{"compound": "surface step H2* → 2 H* over mixed Co/Si-terminated CoSi(100) carrying 17.9 H per nm²", "system": "1.17 nm² cell", "method": "RPBE//rev-vdW-DF2", "remark": "getting through the layer probably has a higher barrier", "forward activation barrier from the adsorbed reactant [eV]": 0.33, "reverse activation barrier from the separately adsorbed products [eV]": 0.09, "transition-state energy relative to the gas-phase reactant [eV]": 0.35}
{"compound": "SiCl* dissociation to Cl* and Si* on CoSi2(110) with mixed Co/Si termination", "method": "RPBE//rev-vdW-DF2", "forward activation barrier from the adsorbed reactant [eV]": 1.21}
{"compound": "the reaction Mo(Cp)* → Mo(cyclo[CCHCHCHCH])* + H* on Mo/Si-terminated tetragonal MoSi2(110)", "method": "optB88-vdW//rev-vdW-DF2", "remark": "the same calculation in rev-vdW-DF2 missed its lab check", "forward activation barrier from the adsorbed reactant [eV]": 0.90}
{"compound": "surface reaction P(CH3)2* → PCH3* + CH3* on η2 CuAl(001) (Al/Cu termination, b < c < a setting)", "method": "rev-vdW-DF2", "remark": "this method missed its lab check", "forward activation barrier from the adsorbed reactant [eV]": 1.77}
{"compound": "reaction SiH3Cl* → SiH3* + Cl* on Si-terminated TaSi2(10-12) precovered with 7.9 CH3 per nm²", "system": "1.53 nm² cell", "method": "r2SCAN+rVV10//rev-vdW-DF2", "remark": "the same calculation in rev-vdW-DF2 missed its lab check on clean surfaces' barriers; the surface itself rearranges; an adsorbed state may be short-lived; it may split as it lands; the layer has a lower arrangement that the search missed; the barrier may be far too high, as the path may not begin at the reactant's lowest pose; the saddle has no imaginary mode on a rigid slab; further bonds break past the saddle", "forward activation barrier from the adsorbed reactant [eV]": 1.15}
{"compound": "the reaction SiF* → F* + Si* on Ir(100)", "method": "r2SCAN+rVV10//rev-vdW-DF2", "remark": "the same calculation in rev-vdW-DF2 missed its lab check", "forward activation barrier from the adsorbed reactant [eV]": 2.51}
{"compound": "dissociation of adsorbed CH3CH(CH3)OH into adsorbed CH3CH(CH3)O and H on Mo(110) with 2.3 preadsorbed Cp ligands per nm²", "system": "1.75 nm² cell", "method": "rev-vdW-DF2", "remark": "this method missed its lab check on clean surfaces' barriers", "forward activation barrier from the adsorbed reactant [eV]": 0.22}
{"compound": "reaction Al(N(CH3)2)2(iPr-amd)* → Al(N(CH3)2)(iPr-amd)* + N(CH3)2* on Al/Cu-terminated θ-CuAl2(101)", "system": "iPr-amd: N,N'-diisopropylacetamidinate", "method": "r2SCAN+rVV10//rev-vdW-DF2", "remark": "the same calculation in rev-vdW-DF2 missed its lab check", "forward activation barrier from the adsorbed reactant [eV]": 0.10, "transition-state energy relative to the gas-phase reactant [eV]": -2.17}
{"compound": "reaction Ti(CH3)Cl3* → Ti(CH3)Cl2* + Cl* on Al-terminated Al3Ti(110) precovered with 3.6 CH3CH(CH2)CH3 per nm²", "system": "1.4 nm² cell", "method": "RPBE//rev-vdW-DF2", "remark": "the barrier may be too high, as the path starts above the reactants' lowest state; DFT didn't follow the whole path; the reactant is unbound in this method, so this means little", "forward activation barrier from the adsorbed reactant [eV]": 2.22}
{"compound": "reaction Ti(N(CH3)2)3(Cp)* → Ti(N(CH3)2)2(Cp)* + N(CH3)2* on Si-terminated C54-TiSi2(111) precovered with 17.6 Ti per nm²", "system": "1.82 nm² cell", "method": "r2SCAN+rVV10//rev-vdW-DF2", "remark": "the same calculation in rev-vdW-DF2 missed its lab check on clean surfaces' barriers; the program warned about an electronic state; an adsorbed state may be short-lived; the surface itself rearranges", "forward activation barrier from the adsorbed reactant [eV]": 0.64}
{"compound": "CHCHCHCHCC(ads) → CCHCHCHCC(ads) + H(ads) on the Rh(100) surface", "method": "optB88-vdW//rev-vdW-DF2", "remark": "the same calculation in rev-vdW-DF2 missed its lab check", "forward activation barrier from the adsorbed reactant [eV]": 0.76}
{"compound": "reaction Al(C2H5)3* → Al(C2H5)2* + C2H5* on the Al/Rh termination of RhAl(110) precovered by Cl at 5.9 per nm²", "system": "1.01 nm² cell", "method": "RPBE//rev-vdW-DF2", "remark": "the layer rearranges into a higher form than its reference, and a lower one may exist; it may split as it lands; the saddle has no imaginary mode on a rigid slab; the reactant is unbound in this method, so this means little", "forward activation barrier from the adsorbed reactant [eV]": 0.22}
{"compound": "CH3CH(CH3)OH* → CH3CH(CH3)O* + H* on Ru(0001) precovered with 9.8 O/nm²", "system": "1.02 nm² cell", "method": "optB88-vdW//rev-vdW-DF2", "remark": "the same calculation in rev-vdW-DF2 missed its lab check on clean surfaces' barriers", "forward activation barrier from the adsorbed reactant [eV]": 1.35, "change in apparent activation energy relative to the clean surface, both measured from the gas phase [eV]": 0.23}
{"compound": "reaction Zr(CH3O)(MeCp)(CH3)* → Zr(MeCp)(CH3)* + CH3O* on Al-terminated D023-ZrAl3(110)", "method": "RPBE//rev-vdW-DF2", "forward activation barrier from the adsorbed reactant [eV]": 0.66}
{"compound": "dissociation of Al(CH3)2Cl* into Al(CH3)Cl* and CH3* on the Al-terminated RuAl(100) slab precovered by PF3 at 1.9 per nm²", "system": "1.07 nm² cell", "method": "rev-vdW-DF2", "remark": "this method missed its lab check on clean surfaces' barriers; an adsorbed state may be short-lived; the surface itself rearranges", "forward activation barrier from the adsorbed reactant [eV]": 0.74}
{"compound": "Al(iPr-amd)(C2H5)2(ads) → Al(C2H5)2(ads) + iPr-amd(ads) on NiAl(100) with Al termination", "system": "iPr-amd: N,N'-diisopropylacetamidinate", "method": "rev-vdW-DF2", "remark": "this method missed its lab check; a bond is so stretched that an adsorbate may be little more than its pieces", "forward activation barrier from the adsorbed reactant [eV]": 0.48}
{"compound": "the reaction MoF5* → MoF4* + F* on Si-terminated Mo3Si(110) precovered with 14.8 F per nm²", "system": "1.35 nm² cell", "method": "rev-vdW-DF2", "remark": "this method missed its lab check on clean surfaces' barriers; the surface itself rearranges; an adsorbed state may be short-lived; the layer has a lower arrangement that the search missed; the layer rearranges into a higher form than its reference, and a lower one may exist; may include a further rebuilding of the surface; only an estimate, as no saddle converged", "forward activation barrier from the adsorbed reactant [eV]": 1.64}
{"compound": "dissociation of adsorbed Al(dmap)(CH3) into adsorbed Al(CH3) and adsorbed dmap on Al-terminated Ni2Al3(10-11)", "system": "dmap: 1-dimethylamino-2-propoxide", "method": "RPBE//rev-vdW-DF2", "remark": "DFT didn't follow the whole path", "forward activation barrier from the adsorbed reactant [eV]": 0.99}
{"compound": "SiH2Cl2* → SiHCl2* + H* on O-precovered, Si-terminated tetragonal WSi2(112) (12.9 O/nm²)", "system": "1.24 nm² cell", "method": "RPBE//rev-vdW-DF2", "remark": "the surface itself rearranges; the barrier may be too high, as the path starts above the reactants' lowest state; the layer rearranges into a higher form than its reference, and a lower one may exist; may include a further rebuilding of the surface; the reactant is unbound in this method, so this means little", "forward activation barrier from the adsorbed reactant [eV]": 2.17}
{"compound": "reaction Ta(NH3)Cp(CO)2* → TaCp(CO)2* + NH3* on N-terminated ε-TaN(10-11)", "method": "rev-vdW-DF2", "remark": "this method missed its lab check; a bond is so stretched that an adsorbate may be little more than its pieces; a pose with a barely broken bond is lower; further bonds break past the saddle", "forward activation barrier from the adsorbed reactant [eV]": 0.50}
{"compound": "SiHCH3* → CH3* + SiH* on Si/Ti-terminated Ti5Si3(0001)", "method": "RPBE//rev-vdW-DF2", "remark": "the program warned about an electronic state; the barrier may be too low, as DFT didn't follow the whole path", "forward activation barrier from the adsorbed reactant [eV]": 1.08}
{"compound": "reaction Ir(PF3)* → Ir* + PF3* on Si-terminated IrSi(011) (axes b < a < c) precovered with 10.2 P per nm²", "system": "1.57 nm² cell", "method": "rev-vdW-DF2", "remark": "this method missed its lab check on clean surfaces' barriers", "forward activation barrier from the adsorbed reactant [eV]": 1.64, "change in apparent activation energy relative to the clean surface, both measured from the gas phase [eV]": -0.54}
{"compound": "elementary step MoO2I* + * → MoOI* + O* on Mo5Si3(110) with Si termination", "method": "RPBE//rev-vdW-DF2", "remark": "the saddle has no imaginary mode on a rigid slab", "forward activation barrier from the adsorbed reactant [eV]": 0.18}